First-principles data

Co3GaHf2 (space group P63/mmc) / DFT (r2SCAN) / color coordinate L* 80 / a* coordinate in CIELAB color space -1 / CIELAB b* -3 / chroma C* 3
AlC2GeTa4 (space group P-6m2) / DFT (r2SCAN) / color coordinate L* 75 / a* coordinate in CIELAB color space 7 / CIELAB b* 4 / chroma C* 8
HfSn6Ta6 (space group P6/mmm) / DFT (r2SCAN) / color coordinate L* 76 / a* coordinate in CIELAB color space 1 / CIELAB b* 2 / chroma C* 3
Ga3Pt2Y (space group P6/mmm) / DFT (r2SCAN) / color coordinate L* 74 / a* coordinate in CIELAB color space 3 / CIELAB b* 5 / chroma C* 6
As2NbNi (space group Pnma) / DFT (r2SCAN) / color coordinate L* 74 / a* coordinate in CIELAB color space 1 / CIELAB b* 3 / chroma C* 3
GaN4SrZr2 (space group Cmcm) / DFT (r2SCAN) / color coordinate L* 57 / a* coordinate in CIELAB color space -6 / CIELAB b* 3 / chroma C* 6
MnTi3 (space group Immm) / DFT (r2SCAN) / color coordinate L* 80 / a* coordinate in CIELAB color space -1 / CIELAB b* -3 / chroma C* 3
Au8In2Al (space group Immm) / DFT (r2SCAN) / color coordinate L* 86 / a* coordinate in CIELAB color space 1 / CIELAB b* 2 / chroma C* 3
In2IrMg4Pd (space group P-6m2) / DFT (r2SCAN) / color coordinate L* 79 / a* coordinate in CIELAB color space 4 / CIELAB b* 6 / chroma C* 7
Hf4AuGaN2 (space group P-6m2) / DFT (r2SCAN) / color coordinate L* 79 / a* coordinate in CIELAB color space 0.00 / CIELAB b* 3 / chroma C* 3
Nb6MoRh (space group I4/mmm) / DFT (r2SCAN) / color coordinate L* 83 / a* coordinate in CIELAB color space 1 / CIELAB b* 4 / chroma C* 4
InScZn2 (space group P4/mmm) / DFT (r2SCAN) / color coordinate L* 78 / a* coordinate in CIELAB color space 0.00 / CIELAB b* -1 / chroma C* 1